DFT results

dried amorphous SiO2, with strained, exposed Si and 1.4 free OH per nm², surface O atom (bonded to 2 Si, and to Al of the adsorbate; 0.8 Å below the adsorbate-free surface's top heavy atom) beside reacted AlCl3 (split into AlCl2 (on O) and Cl (on Si)), coverage 0.69 per nm² / r2SCAN+rVV10 (remark: one small patch, and a learned potential made the glass; the surface is metastable, as it has a lower form; other products may be lower) / shortest bond length O-Si: 1.76 Å / longest bond length O-Si: 1.78 Å / bond length O-Al (to the adsorbate): 1.93 Å